First-principles data

* Sr$_3$Pd$_{20}$P$_6$ (No. 225): r²SCAN ΔH$_f$ -0.7 eV per atom
* ScMnSi (No. 189): r²SCAN Sc 3d PDOS at E$_F$ (states/eV/Sc atom) 0.69, Mn 3d PDOS at E$_F$ (states/eV/Mn atom) 0.70, Si 3p PDOS at E$_F$ (states/eV/Si atom) 0.10
* BiSbTe2 (P3m1): r2SCAN+rVV10 Bi 6s PDOS at E$_F$ (states/eV/Bi atom) 0.001, Bi 6p PDOS at E$_F$ (states/eV/Bi atom) 0.005, Sb 5s PDOS at E$_F$ (states/eV/Sb atom) 0.001, Sb 5p PDOS at E$_F$ (states/eV/Sb atom) 0.010, Te 5s PDOS at E$_F$ (states/eV/Te atom) 0.001, Te 5p PDOS at E$_F$ (states/eV/Te atom) 0.003
* LaIr2SnGe (P4/nmm): r²SCAN hyperbolic bandwidth 0.00 eV, average imaginary part of the interband relative permittivity (800–2500 nm) 34